Simulation summary

Si in place of one Al atom 5.3 Å below the Al-terminated Al3Ta(110) surface by rev-vdW-DF2 → height of Si above the clean surface's top atoms -5.35 Å, displacement of Si from the lattice site 0.01 Å, distance from Si to the nearest Al 2.69 Å, distance from Si to the nearest Ta 2.82 Å, Bader charge of Si -1.23 e, largest displacement of a host atom 0.05 Å